WC-type HfS: theory against experiment

Lattice constant c: calculated: GGA-PBE 3.446 Å; GGA-PBEsol 3.406 Å; r²SCAN 3.435 Å | measured: 3.435 Å (hexagonal)
Lattice constant a: calculated: GGA-PBE 3.392 Å; GGA-PBEsol 3.353 Å; r²SCAN 3.393 Å | measured: 3.375 Å (hexagonal)